- MgMnTeO6 (space group P312): r2SCAN+U electron effective mass 2.70 m_e